Simulation summary

r2SCAN+rVV10 predicts that the reaction B-N + HF → B-F + H-N of one molecule with one B-N bond in sp²-hybridized amorphous BN (unreacted host alone, one representative scissile bond (1.46 Å), target B centre bound to 3 N, leaving-group N bound to 3 B at 121° and 129° to the scissile bond) (remark: the glass is a bond-switching model) has a Bader charge on B at the site of attack of 2.26 e and a q_Bader(leaving N) of -2.27 e.

ωB97M-V//ωB97X-D3(BJ) gives the gas-phase dissociation Co(tmeda)⁺ → Co + tmeda⁺ (tmeda: tetramethylethylenediamine) (remark: not checked against measurements; far from the other functionals) a dissociation energy D_0 of 3.99 eV.

scalar-relativistic LDA gives the isolated neutral Ca–Sb diatomic system (lowest-energy electronic solution found, vs. two non-interacting atoms) (remark: not checked against measurements) a two-body interaction energy at 0.6 Å separation of 1017.7 eV, a two-body interaction energy at 0.7 Å separation of 598.4 eV, a two-body interaction energy at 0.8 Å separation of 373.7 eV, a two-body interaction energy at 0.9 Å separation of 245.4 eV, a two-body interaction energy at 1 Å separation of 166.4 eV and a two-body interaction energy at 1.1 Å separation of 113.6 eV.

r2SCAN+rVV10//rev-vdW-DF2 gives the reaction MoH(Cp)* → Mo(Cp)* + H* on Si-terminated hexagonal MoSi2(10-11) (remark: the same calculation in rev-vdW-DF2 missed its lab check) an activation energy (Ea) relative to the adsorbed reactant state of 0.75 eV.

LC-ωPBE-D3(BJ)/SMD//B3LYP-D4 gives the aqueous cleavage of the Sn-O bond of Sn(CH3)(OH)2-OSn(OH)2CH3 (a cluster model of a tin-oxo resist) by HF2⁻ (with 3 extra explicit water molecules and 1 M etchant, route where the new group first attaches to the metal) (remark: this method missed its lab check; includes the metal's uptake of water; the metal may hold too few waters; forms with a further bridge, which can be much lower, were left out) a ΔG_TS4 relative to the sum of the isolated reactants (Sn-O scission, T = 25 °C) of -15.6 kJ mol⁻¹ and a ΔG of the product complex vs. separated reactants (25 °C) of -36.5 kJ mol⁻¹.

r2SCAN on HSE06 geometries predicts that a defect pair of a missing oxygen atom and the hydrogen interstitial in alpha-quartz GeO2 (P3121, No. 152) (charge 0, spin 1/2, about C1 symmetry, nucleus: O with 2 Ge at 1.72 to 1.81 Å, 1.81 Å from the atom with the most spin) (remark: this charge is never the stable one; in a test radical the isotropic part was over 25% off the all-electron value) has an isotropic hyperfine parameter a for ¹⁷O of -39.1 MHz and an axial component of the ¹⁷O hyperfine tensor, (A∥ − A_iso)/2 of -11.4 MHz.

a mean-field microkinetic model on optB88-vdW//rev-vdW-DF2 (worse than guessing on published processes) predicts that thermal ALD of TiAl on Al-terminated γ-TiAl(110) from TiBr4, then AlH3(N(CH3)3) (doses: 10 Pa for 2 s then 100 Pa for 10 s, with 5 s purges) (remark: this model missed its lab check; some by-products' volatility is assumed; the cycles deposit an excess of the co-reactant's metal; the amount may depend on the film's assumed reach; the co-reactant alone keeps depositing its own metal) has a net Al growth per cycle at 400 °C of 2100 atoms/nm² and a net Ti growth per cycle at 400 °C of 0.00 atoms/nm².

rev-vdW-DF2 gives the reaction Rh(acac)(cod)* → Rh(acac)* + cod* on Rh(111) precovered with 3.8 NH per nm² (1.57 nm² cell, acac: acetylacetonate, cod: 1,5-cyclooctadiene) (remark: DFT didn't follow the whole path) a TS Rh···C distance (bond cleavage) of 3.34 Å, a transition-state imaginary-mode wavenumber with immobile slab atoms, sign dropped of 61 cm⁻¹, a transition-state net Bader charge of the adsorbate of -0.44 e and a ZPE(TS) − ZPE(reactant state) of -0.10 eV.

rev-vdW-DF2 predicts that the AbA BcB AbA BcB polytype of 4-layer MoS2 (stacking listed bottom to top, anions in uppercase, under an out-of-plane electric field D/ε0, positive pointing up, fixed atomic positions) (remark: not checked against measurements) has an out-of-plane electronic sheet polarizability divided by ε_0 (slope of the potential step as a function of field) of 20.94 Å.

DFT-PBEsol predicts that rutile TiO2 with 1 Mg_Ti and 1 V_O per 8-f.u. cell (film orientation: (101), in-plane lattice: clamped to SnO2, space group: P1, configuration: lowest in energy found) (remark: not checked against measurements; for one orientation of the dopants) has a lowest zone-center optical phonon frequency of the 23-atom cell without LO-TO splitting of 73 cm⁻¹ and a highest long-wavelength optical phonon frequency (23-atom cell, no longitudinal-transverse splitting) of 855 cm⁻¹.

transition-state theory on r2SCAN+rVV10 (no better than guessing on published processes) gives the initial uptake of tricarbonyl(trimethylenemethane)ruthenium after the inhibitor trimethoxy(propyl)silane (100 Pa; a layer with a one-molecule gap in each cell wherever it stays) on Cu2O(100) with 5.6 bridging OH per nm² (a model of copper's native oxide) versus amorphous SiO2 with 4.1 OH per nm² (precursor at 10 Pa) (remark: this method missed its lab check on sticking probabilities; first steps on ideal surfaces, not a film's selectivity; one patch of a glass that a learned potential made; the limits are for a further step that takes 1 s or no time; the reference surface relaxed to a lower form; the slab has a lower form; this approach missed its lab check on selectivity; uptake on oxidised Cu may be too low) a lower bound on log₁₀(r_Cu,ox/r_SiO2) for oxidized Cu at 150 °C of -3.8, a lower bound on log₁₀(r_Cu,ox/r_SiO2) for oxidized Cu at 250 °C of -3.2, a lower bound on log₁₀(r_Cu,ox/r_SiO2) for oxidized Cu at 350 °C of -2.7, an upper bound on log10(rox-Cu/r_SiO2) at 150 °C of 0.0, an upper bound on log10(rox-Cu/r_SiO2) at 250 °C of 1.6 and an upper bound on log10(rox-Cu/r_SiO2) at 350 °C of 3.5.

LAK on r2SCAN geometries predicts that an O atom (bonded to 4 In at 2.19 to 2.30 Å) in a-InGaZnO (In:Ga:Zn = 10:1:1) (defect-free quenched configuration #3) (remark: such values missed their lab check; a learned potential made the glass) has a ¹⁷O C_Q of 2.57 MHz.

PBEsol ΔSCF on r2SCAN+rVV10 geometries gives a C atom (in C8H20N2Si; bonded to N and 3 C; C-N 1.51 Å, C-C 1.52 to 1.53 Å) of reacted SiH2(NHtBu)2 (split into C8H21N2Si (on Ru) and H (on Ru)) on Ru(0001) (clean surface) (adsorbate coverage of 0.63 per nm²) (remark: not checked against measurements; other products may be lower) a core-level C 1s binding-energy shift (relative to C bonded to N and 3 C in gaseous SiH2(NHtBu)2, after adding the adsorbate-free surface's work function) of -0.29 eV.

ωB97X-D3(BJ) gives the product complex of the gas-phase protolysis RuCp2 + N2H4 → Ru(NH2NH)Cp + CpH (calculated as a singlet) a S − S(separated reactants) at 298 K and 1 bar of -156.2 J/(mol K) and a Hirshfeld charge of the first reactant fragment of -0.01 e.

B2GP-PLYP-D3(BJ)//ωB97X-D3(BJ) gives the gas-phase ion-pair formation e⁻ + PGMEA → CH3OCH2C(CH3)OC(O)CH3⁺ + H⁻ + e⁻ (parent molecule: 1-methoxy-2-propyl acetate) (remark: not checked against measurements) a 0 K thermochemical threshold energy of 9.73 eV.

DFT-PBEsol predicts that polar orthorhombic (Pca21) Hf0.5Zr0.5O2 with Gd on 6.25% of the cation sites and compensating vacancies on 1.56% of the O sites ((111) film, biaxial strain ε = 0%, one Hf15Zr15Gd2O63 quasirandom cell, lowest-lying unconstrained +P to −P path found, 32 f.u.) (remark: not checked against measurements) has an energy barrier for polarization reversal of 37.7 meV per formula unit.

DFT (r2SCAN) gives substitutional copper on the hafnium site in ordered Hf0.5Zr0.5O2 (Pc, No. 7) (spin state with total moment 1 μB for defect charge -2 and 0 μB for defect charge -3) (remark: one vibration describes it poorly; the host also self-traps holes; such barriers missed their lab check, and real ones can be far lower) a height of the crossing point above the initial-state minimum in the configuration coordinate diagram, hole capture at q = -3 of 0.93 eV and a Marcus hole-capture barrier, q = -3 of 0.79 eV.

transition-state theory on r2SCAN+rVV10 predicts that bis(ethylcyclopentadienyl)ruthenium adsorbed on a full inhibitor layer of butanoic acid (bound by nPrCOOH + OH* → C4H7O2* + H2O; 3.4 per nm²), less one molecule per cell, on amorphous SiO2 with 4.1 OH per nm² (1.45 nm² cell, gas at 10 Pa) (remark: not checked against measurements; one patch of a glass that a learned potential made; the slab has a lower form; with estimated vibrations) has a log10 of the equilibrium fractional coverage by the intact molecule at 250 °C, ignoring reactions of -7.4.

r2SCAN+rVV10 predicts that monoclinic (P21/c) ZrO2 with Y on 6.25% of the cation sites and Nb on 6.25% of the cation sites (clamped to the polar phase's (001) plane at 0% biaxial strain, in its own lowest orientation, one quasi-random Zr28Y2Nb2O64 cell) has an average dynamical charge of Y, Born (transverse) of 4.00 e, an average dynamical charge of Zr, Born (transverse) of 5.32 e, an average dynamical charge of Nb, Born (transverse) of 6.29 e and an average dynamical charge of O, Born (transverse) of -2.65 e.

r2SCAN on r2SCAN+rVV10 geometries gives a C atom (bonded to 3 H and N; one of 8 alike) of intact adsorbed Sn(NMe2)4 on Si-terminated bare CoSi2(111) surface (outermost trilayer Si-Co-Si) (adsorbate coverage of 0.91 per nm²) (remark: partly dissociated, with a bond stretched by over 18%; at best metastable, as a reacted form is lower) a ground-state Bader charge of C of 0.27 e, a final-state partial charge on C from Bader analysis, including the charge of the core hole of -0.79 e, a screening electrons gained by the adsorbate with the core hole (Bader count, which overstates charge transfer) of 0.50 and a full span of initial-state C 1s XPS shifts within the set of like atoms (highest − lowest) of 0.26 eV.

ωB97M-V/SMD//B3LYP-D4 with 12 explicit outer waters gives aqueous [Ga(C6H5N3)(H2O)5]³⁺ (octahedral, singlet, ligand bound by 1 ring N, protonated at ring N; ligand, in any protonation state: benzotriazole) a net intrinsic atomic orbital charge of the outer-sphere water molecules of 0.88 e.

DFT (r2SCAN) predicts that the iron interstitial in ordered Ga0.125Al0.875N (Cm, No. 8) (chemically ordered alloy) (remark: a lower state may be missing) has an on-site magnetic moment of Fe in the +1 charge state, integrated over the PAW sphere of 2.62 μ_B, an on-site magnetic moment of Fe in the 0 charge state, integrated over the PAW sphere of 1.84 μ_B and an on-site magnetic moment of Fe in the -1 charge state, integrated over the PAW sphere of 1.08 μ_B.

RPBE gives nickel(110) a workfunction of 4.36 eV.

DD-RSH-CAM predicts that substitutional indium on the tantalum site in B-Ta2O5 has an ε(−/0) − Ev of 1.37 eV, an Ec − ε(−/0) of 4.28 eV, an ε(2−/−) − Ev of 2.18 eV and an Ec − ε(2−/−) of 3.48 eV.